Compound; Symmetry; Case; Theory; Remark; E_form [eV/atom]; observed
Ga4P3As; Amm2; -; SevenNet-l3i5 (machine-learned potential); -; -0.40; -
RuRhCo2; P3m1; -; GGA-PBEsol; -; 0.09; -
SrAl2HfO6; R32; -; GGA-PBE; -; -3.14; -
Sb2WO6; Aea2; -; GGA-PBEsol; -; -1.78; -
BaSrRu2O6; Imm2; -; revPBE; -; -1.74; -
KLaZr2O6; P4/mmm; -; SCAN; doubtful: it includes the strain energy of another functional's geometry; -3.58; -
MgGeO2; Cm; -; DFT-LDA; doubtful: it includes the strain energy of another functional's geometry; -2.03; -
Fe6Co5Ni; Pmmm; -; GGA-PBEsol; -; 0.00; -
Cu2HfVO4; P4/mmm; -; GGA-PBE; doubtful: it includes the strain energy of another functional's geometry; -1.43; -
RbCuTiN2; P-4m2; -; GGA-PBE; doubtful: it includes the strain energy of another functional's geometry; -0.48; -
hexagonal epsilon-niobium nitride; -; initialized in the P63/mmc phase; PET-OMat-S (machine-learned potential); -; -0.92; NbN (phase not stated): formation enthalpy -56.2 kcal/mol (298 K)
Zn5S4Se; R3m; -; vdW-DF-cx; -; -0.91; -
AgSe; C2/c; -; SCAN; doubtful: it includes the strain energy of another functional's geometry; -0.03; -
Pb2SnNbO6; P4/mmm; -; r²SCAN; doubtful: it includes the strain energy of another functional's geometry; -1.84; -
CuW2O6; Fm-3m; -; GGA-PBE; doubtful: it includes the strain energy of another functional's geometry; -1.76; -
CdZn3O4; Amm2; -; PW91; -; -1.31; -
Na2SiO3 (sodium metasilicate); Cmc21; -; r²SCAN; doubtful: it includes the strain energy of another functional's geometry; -2.59; formation enthalpy -1518 kJ/mol, or -2.6222 eV/atom (298 K)
cubic spinel zinc indate; -; -; DFT-LDA; -; -1.85; -
LaAlSe3; I-4m2; -; GGA-PBEsol; -; -1.26; -
HfWS3Se; P3m1; -; MACE-MPA-0 (machine-learned potential); doubtful: it includes the strain energy of another functional's geometry; -0.95; -
V2SeS; Imm2; -; GGA-PBEsol; -; -0.78; -
IrRh3; P-6m2; -; SevenNet-l3i5 (machine-learned potential); -; 0.00; -
SrPbZr2O6; I4mm; -; MACE-MPA-0 (machine-learned potential); -; -2.97; -
Ni3AuAg2; P-3m1; -; MACE-MPA-0 (machine-learned potential); -; 0.24; -